We ran r2SCAN+rVV10 on the reaction O-H* + SiMe2(C2H4CF3)(NMe2) → O-SiMe2(C2H4CF3)* + HNMe2 (SiMe2(C2H4CF3)(NMe2) = (dimethylamino)dimethyl(3,3,3-trifluoropropyl)silane) on amorphous SiO2 surface with an OH density of 4.1 nm⁻² (cell footprint 1.45 nm²) (remark: one patch of a glass that a learned potential made; the slab has a lower form) and found that its interatomic distance across the newly formed Si–O bond in the relaxed product is 1.68 Å.